Ta-Zn-Si-O glass (cation ratio Ta:Zn:Si = 67:27:6) by r²SCAN+rVV10 (remark: a learned potential made the glass) → dens. 7.013 g/cm³, tensile modulus 90.257 GPa, average cation CN 5.274, average nearest-neighbor bond length 1.961 Å, ΔE$_f$ -2.772 eV/atom
Co-Hf-Fe glass (18 at.% Hf and 12 at.% Fe, balance Co) by r2SCAN (remark: a learned potential made the glass) → mass density ρ$_m$ 10.4 g/cm³
amorphous Fe83P12Co5 by r2SCAN (remark: a learned potential made the glass) → mass density ρ$_m$ 7.36 g/cm³
In-Sn-Al-O glass (cation ratio In:Sn:Al = 52:34:14) by r²SCAN+rVV10 (remark: a learned potential made the glass) → dens. 6.280 g/cm³, tensile modulus 111.788 GPa, average cation CN 5.518, average nearest-neighbor bond length 2.086 Å, ΔE$_f$ -1.947 eV/atom
Se-Ge-Te glass (30 at.% Ge and 22 at.% Te, balance Se) by r²SCAN+rVV10 (remark: a learned potential made the glass) → mass density ρ$_m$ 4.60 g/cm³
Ga-Si-O glass (cation ratio Ga:Si = 85:15) by r²SCAN+rVV10 (remark: a learned potential made the glass) → dens. 4.785 g/cm³, tensile modulus 108.960 GPa, average cation CN 4.492, average nearest-neighbor bond length 1.857 Å, ΔE$_f$ -2.155 eV/atom
Se-Ge-As glass (27 at.% Ge and 12 at.% As, balance Se) by r²SCAN+rVV10 (remark: a learned potential made the glass) → dens. 4.299 g/cm³, tensile modulus 17.626 GPa, average coordination number 2.643, average nearest-neighbor bond length 2.401 Å, ΔE$_f$ -0.153 eV/atom
Sn-Ga-Zn-In-O glass (cation ratio Sn:Ga:Zn:In = 30:27:23:20) by r²SCAN+rVV10 (remark: a learned potential made the glass) → dens. 6.083 g/cm³, tensile modulus 109.972 GPa, average cation CN 5.098, average nearest-neighbor bond length 2.028 Å, ΔE$_f$ -1.781 eV/atom
Se-Ge-Ga glass (22 at.% Ge and 11 at.% Ga, balance Se) by a learned potential → dens. 4.182 g/cm³, number density (ρ$_N$) 32.893 atoms/nm³, average coordination number 2.733
Te-Ga-In glass (17 at.% Ga and 13 at.% In, balance Te) by r²SCAN+rVV10 (remark: a learned potential made the glass) → dens. 5.573 g/cm³, tensile modulus 24.363 GPa, average coordination number 3.030, average nearest-neighbor bond length 2.769 Å, ΔE$_f$ -0.209 eV/atom
W-Si glass (38 at.% Si, balance W) by r2SCAN (remark: a learned potential made the glass) → mass density ρ$_m$ 13.8 g/cm³
Te-S-Sb glass (27 at.% S and 16 at.% Sb, balance Te) by r²SCAN+rVV10 (remark: a learned potential made the glass) → mass density ρ$_m$ 5.10 g/cm³
amorphous Ga74In16Zn10 oxide by r²SCAN+rVV10 (remark: a learned potential made the glass) → dens. 5.659 g/cm³, tensile modulus 111.497 GPa, average cation CN 4.742, average nearest-neighbor bond length 1.954 Å, ΔE$_f$ -1.934 eV/atom
Ge-S-Se-Te glass (29 at.% S, 19 at.% Se and 12 at.% Te, balance Ge) by r²SCAN+rVV10 (remark: a learned potential made the glass) → dens. 4.073 g/cm³, tensile modulus 23.433 GPa, average coordination number 2.780, average nearest-neighbor bond length 2.397 Å, ΔE$_f$ -0.164 eV/atom
Fe-Zr-Co-Si glass (20 at.% Zr, 9 at.% Co and 6 at.% Si, balance Fe) by r2SCAN (remark: a learned potential made the glass) → mass density ρ$_m$ 7.33 g/cm³
Al-Sn-In-Ga-O glass (cation ratio Al:Sn:In:Ga = 34:32:20:14) by r²SCAN+rVV10 (remark: a learned potential made the glass) → mass density ρ$_m$ 5.42 g/cm³
amorphous Zr77Ti16B7 by r2SCAN (remark: a learned potential made the glass; some cells are partly ordered) → mass density ρ$_m$ 6.17 g/cm³
Si$_{37.9}$Al$_{3.3}$O$_{14.7}$N$_{44.1}$ glass by r²SCAN+rVV10 (remark: a learned potential made the glass) → dens. 2.955 g/cm³, tensile modulus 212.892 GPa, average cation CN 4.020, average nearest-neighbor bond length 1.731 Å, ΔE$_f$ -1.493 eV/atom
S-As glass (29 at.% As, balance S) by r²SCAN+rVV10 (remark: a learned potential made the glass) → dens. 2.781 g/cm³, tensile modulus 11.901 GPa, average coordination number 2.287, average nearest-neighbor bond length 2.230 Å, ΔE$_f$ -0.016 eV/atom
Se-As-Ge-In glass (29 at.% As, 10 at.% Ge and 9 at.% In, balance Se) by r²SCAN+rVV10 (remark: a learned potential made the glass) → mass density ρ$_m$ 4.68 g/cm³
Ta-Ti-Ba-O glass (cation ratio Ta:Ti:Ba = 56:29:15) by r²SCAN+rVV10 (remark: a learned potential made the glass) → dens. 6.427 g/cm³, tensile modulus 80.689 GPa, average cation CN 6.052, average nearest-neighbor bond length 2.148 Å, ΔE$_f$ -3.176 eV/atom
Ga-Zn-Sn-In-O glass (cation ratio Ga:Zn:Sn:In = 52:27:16:5) by r²SCAN+rVV10 (remark: a learned potential made the glass) → dens. 5.693 g/cm³, tensile modulus 109.149 GPa, average cation CN 4.767, average nearest-neighbor bond length 1.966 Å, ΔE$_f$ -1.853 eV/atom
Hf$_{28.4}$Al$_{4.2}$Si$_{2.5}$O$_{59.1}$N$_{5.8}$ glass by r²SCAN+rVV10 (remark: a learned potential made the glass) → dens. 8.519 g/cm³, tensile modulus 147.931 GPa, average cation CN 5.967, average nearest-neighbor bond length 2.063 Å, ΔE$_f$ -3.412 eV/atom
Si-Zr-Ta-O glass (cation ratio Si:Zr:Ta = 39:31:30) by r²SCAN+rVV10 (remark: a learned potential made the glass) → mass density ρ$_m$ 4.85 g/cm³